[r²SCAN, with independent particles] RuTaO4 (space group Cmmm): k_film(248 nm) = 0.85, 248 nm refractive index (RI) of the film = 2.57
[r²SCAN, with independent particles] tetragonal ThCr2Si2 (space group I4/mmm): k_film(248 nm) = 2.31, 248 nm refractive index (RI) of the film = 2.10